{"formula": "YInAl2O6", "sg": "No. 155", "xc": "GGA-PBEsol", "remark": "doubtful: it includes the strain energy of another functional's geometry", "energy of mixing ΔE_mix (reference states: YAlO3 and InAlO3, both in space group R-3c) [meV atom⁻¹]": 12.97}